At the r2SCAN meta-GGA level, GaP (F-43m) at a substitutional Sn doping level of 3.9×10²⁰ cm⁻³ (Ga-site dopant fraction x = 1.56%) (neutral dopants in a periodic supercell, undoped r2SCAN lattice parameters, without SOC) (remark: the same calculation in HSE06 missed its lab check) shows an optical effective mass (undoped host with as many electrons in rigid bands) of 0.396 m_e and a unscreened plasma energy (undoped host with as many electrons in rigid bands) of 1.16 eV.